Simulation summary

| Formula | System | Theory | Remark | Result |
|---|---|---|---|---|
| gaseous CH3CHN | - | ωB97M-V//ωB97X-D3(BJ) | not checked against measurements | adiabatic electron affinity 0.57 eV |
| gaseous SiH3O | name: siloxy radical | ωB97M-V//ωB97X-D3(BJ) | - | adiabatic electron affinity 3.17 eV |
| gaseous Ru(NH2)2 | name: diamidoruthenium | ωB97M-V//ωB97X-D3(BJ) | not checked against measurements; a ground state's spin is unsure; a structure keeps a stray imaginary mode | adiabatic electron affinity 1.19 eV |
| gaseous SiEt2Cl | name: chlorodiethylsilicon | r2SCAN-D4//ωB97X-D3(BJ) | this method's mean absolute error is over its lab check's limit | adiabatic electron affinity 1.41 eV |
| gaseous Sr(C5Me5)2 | name: bis(pentamethylcyclopentadienyl)strontium | PBE0-D3(BJ)//ωB97X-D3(BJ) | not checked against measurements; more diffuse functions might bind the anion more | adiabatic electron affinity 0.30 eV; anion vertical detachment energy 0.37 eV |
| gaseous GeCl(NHMe2) | name: chloro(dimethylamine)germanium | ωB97M-V//ωB97X-D3(BJ) | not checked against measurements | adiabatic electron affinity (the anion is in loosely held pieces) 0.54 eV |
| gaseous NiOI | name: iodooxonickel | ωB97M-V//ωB97X-D3(BJ) | not checked against measurements | adiabatic electron affinity 3.42 eV |
| gaseous ZnH(OEt) | name: ethoxohydridozinc | r2SCAN-D4//ωB97X-D3(BJ) | not checked against measurements; the ion is at best metastable | adiabatic electron affinity 0.05 eV; anion vertical detachment energy 0.98 eV |
| gaseous Hf(NEtMe)2 | name: bis(ethylmethylamido)hafnium | B2GP-PLYP-D3(BJ)//ωB97X-D3(BJ) | not checked against measurements; more diffuse functions might bind the anion more | adiabatic electron affinity -0.02 eV; anion vertical detachment energy 0.12 eV |
| gaseous NMe2 | name: dimethylaminyl radical | CCSD(T)//ωB97X-D3(BJ) | - | adiabatic electron affinity 0.51 eV |
| gaseous Si(NHtBu) | name: (tert-butylamido)silicon | ωB97M-V//ωB97X-D3(BJ) | not checked against measurements; a ground state's spin is unsure; the ion is at best metastable | adiabatic electron affinity -0.02 eV; anion vertical detachment energy 0.22 eV |
| gaseous W(O)H2 | name: dihydridooxotungsten | PBE0-D3(BJ)//ωB97X-D3(BJ) | not checked against measurements; a ground state's spin is unsure | adiabatic electron affinity 1.21 eV; anion vertical detachment energy 1.26 eV |
| gaseous SiMe2F | name: fluorodimethylsilicon | ωB97M-V//ωB97X-D3(BJ) | - | adiabatic electron affinity 1.23 eV |
| gaseous GaMe(NH2)2 | name: diamido(methyl)gallium | B2GP-PLYP-D3(BJ)//ωB97X-D3(BJ) | not checked against measurements; the ion is at best metastable | adiabatic electron affinity -0.37 eV; anion vertical detachment energy 0.28 eV |
| gaseous BMe(NH2) | name: amido(methyl)boron | CCSD(T)//ωB97X-D3(BJ) | not checked against measurements; more diffuse functions might bind the anion more | adiabatic electron affinity 0.12 eV; anion vertical detachment energy 0.28 eV |
| gaseous NbMe2 | name: dimethylniobium | CCSD(T)//ωB97X-D3(BJ) | not checked against measurements; a ground state's spin is unsure | adiabatic electron affinity 0.66 eV; anion vertical detachment energy 0.81 eV |